compound, symmetry, case, theory, result
CaRuZn, Imma, "(011) surface, ending in half a plane of Zn over Ca", r²SCAN, perpendicular relaxation of the outermost zinc atoms away from the slab's central plane -0.15 angstrom
As₃Mo₂, "C2/m, No. 12", "(100) face, As termination above As and As", r²SCAN, perpendicular relaxation of the outermost arsenic atoms away from the slab's central plane 0.12 angstrom
marcasite-type CoSe₂, -, "(110) face, Se termination above Se and 2 Co", r²SCAN, perpendicular relaxation of the outermost selenium atoms away from the slab's central plane -0.17 angstrom
AgCu₂SbSe₄, "I4̄2m, No. 121", "(001) face, half a plane of Cu termination above 2 Se", r²SCAN, perpendicular relaxation of the outermost copper atoms away from the slab's central plane -1.24 angstrom
alpha-SeSn, -, "(011) face, Se termination above Sn", r2SCAN+rVV10, perpendicular relaxation of the outermost selenium atoms away from the slab's central plane -0.21 angstrom
IrNaO₆Pr₂, "P2₁/c, No. 14", "(113̄) face, O termination above 2 O", r²SCAN, perpendicular relaxation of the outermost oxygen atoms away from the slab's central plane -0.16 angstrom
AlSr₂, "C2/m, No. 12", "(001) face, Sr termination above Sr and Al", r²SCAN, perpendicular relaxation of the outermost strontium atoms away from the slab's central plane -0.10 angstrom
LaIrGe2, Cmcm, "(001) surface, ending in LaIrGe2 over LaIrGe2", r²SCAN, perpendicular relaxation of the outermost lanthanum atoms away from the slab's central plane -0.21 angstrom; perpendicular relaxation of the outermost iridium atoms away from the slab's central plane -0.06 angstrom